[HSE06-D3(BJ)//r2SCAN+rVV10 with a ωB97M-V cluster correction] α-cristobalite SiO2(101) surface with 4.9 single silanols/nm², etch step (*O)3SiF + HCl(g) + H2O(g) → (*O)2SiClF + *OH + H2O(g) (HCl breaking the Si-O back bond, with H2O as the proton's relay), 1.63 nm² surface cell (remark: r2SCAN+rVV10 missed its lab check on barriers): TS energy relative to isolated reactants = 0.60 eV, reverse activation barrier with respect to the adsorbed final state = 0.31 eV